Simulation summary

r²SCAN predicts that tysonite LaF3 in No. 165 (at 300 K) has an intragrain lattice thermal conductivity along a for a grain size of 100 nm of 1.3 W/(m K), a lattice thermal conductivity along the b axis within a single 100 nm grain of 1.3 W/(m K) and a lattice thermal conductivity along the c axis within a single 100 nm grain of 1.4 W/(m K).
r2SCAN+rVV10 gives příbramite (CuSbSe2) in No. 62 (at 300 K) an intragrain lattice thermal conductivity along a for a grain size of 100 nm of 1.1 W/(m K), a lattice thermal conductivity along the b axis within a single 100 nm grain of 1.7 W/(m K) and a lattice thermal conductivity along the c axis within a single 100 nm grain of 0.67 W/(m K).
r2SCAN+U gives NiSiB2O6 in No. 148 (at 300 K) an intragrain lattice thermal conductivity along a for a grain size of 100 nm of 16 W/(m K), a lattice thermal conductivity along the b axis within a single 100 nm grain of 16 W/(m K) and a lattice thermal conductivity along the c axis within a single 100 nm grain of 10 W/(m K).
r²SCAN gives In2Nd2BaO7 in No. 136 (at 300 K) an intragrain lattice thermal conductivity along a for a grain size of 100 nm of 2.4 W/(m K), a lattice thermal conductivity along the b axis within a single 100 nm grain of 2.4 W/(m K) and a lattice thermal conductivity along the c axis within a single 100 nm grain of 1.7 W/(m K).
r2SCAN+U gives ilmenite-type TiMnO3 (at 600 K) an intragrain lattice thermal conductivity along a for a grain size of 100 nm of 3.6 W/(m K), a lattice thermal conductivity along the b axis within a single 100 nm grain of 3.6 W/(m K) and a lattice thermal conductivity along the c axis within a single 100 nm grain of 2.9 W/(m K).
r²SCAN gives ZrSm2S5 in No. 62 (at 600 K) an intragrain lattice thermal conductivity along a for a grain size of 100 nm of 0.99 W/(m K), a lattice thermal conductivity along the b axis within a single 100 nm grain of 1.6 W/(m K) and a lattice thermal conductivity along the c axis within a single 100 nm grain of 1.3 W/(m K).
r2SCAN+rVV10 gives ordered Hg0.5Zn0.5Se in No. 8 (at 300 K) an intragrain lattice thermal conductivity along a for a grain size of 100 nm of 0.56 W/(m K), a lattice thermal conductivity along the b axis within a single 100 nm grain of 1.0 W/(m K) and a lattice thermal conductivity along the c axis within a single 100 nm grain of 0.52 W/(m K).
r2SCAN+rVV10 gives InLuBa2Se5 in No. 36 (at 600 K) an intragrain lattice thermal conductivity along a for a grain size of 100 nm of 1.3 W/(m K), a lattice thermal conductivity along the b axis within a single 100 nm grain of 0.46 W/(m K) and a lattice thermal conductivity along the c axis within a single 100 nm grain of 0.59 W/(m K).